Computed values

According to RPA+ on r²SCAN's orbitals, diffusion of interstitial N in Al2O3 (θ-phase, singly negative) (remark: this method missed its lab check) has an energy barrier to migration along [0 1 0] of 0.93 eV.
At the hybrid DFT (HSE06) level, the As-C pair (As_Si–C_O) in alpha-quartz SiO2 (P3221) (remark: As_Si–C_O(-3) has rearranged away from the named sites; the host may rearrange around As_Si–C_O(-3); As_Si–C_O(-3) may not be converged; As_Si–C_O can rearrange into a lower defect) shows an association energy for As_Si′ + C_O′′ ⇌ (As_Si–C_O)′′′ (positive means attraction) of -0.70 eV.
According to DFT (r2SCAN), the La2Rh3Ir(01-12) surface (R-3m) (La termination above 2 Rh) has a work function Φ of 2.5 eV.
At the DFT (r2SCAN) level, the BaPd2P2(001) surface (P4/mmm) (a half layer of Ba termination above P) shows a specific surface energy of 0.7 J m-2.